Simulation summary

Ba6 Cl2 O12 Ru3 (P-3m1) / r²SCAN / enthalpy of formation -2.3 eV/atom
Hf1 Se36 W17 (P-6m2) / HSE06+D3 / enthalpy of formation -0.7 eV/atom
Ga3 La5 O1 (P4/ncc), without spin polarization / r²SCAN / enthalpy of formation -1.2 eV/atom
Li2 Si1 Zn1 (P63/mmc) / r²SCAN / enthalpy of formation -0.3 eV/atom
GaTi3N2 (P63/mmc) / r²SCAN / enthalpy of formation -1.5 eV/atom
monoclinic Y2MoO6 / HSE / enthalpy of formation -3.0 eV/atom
Bi2TiO5 (Cmc21) / r²SCAN / enthalpy of formation -2.1 eV/atom
Co1 Li8 Mg7 O16 Rb8 (Cm) / r²SCAN / enthalpy of formation -2.0 eV/atom
In2 Sc1 Se4 (R-3m) / r²SCAN / enthalpy of formation -1.0 eV/atom
Rb2TiTe2Se (P-1) / r2SCAN+rVV10 / enthalpy of formation -1.2 eV/atom
NaWO3 (Pm-3m) / r²SCAN / enthalpy of formation -2.3 eV/atom
Li5 Nb1 O5 (C2/m) / r²SCAN / enthalpy of formation -2.5 eV/atom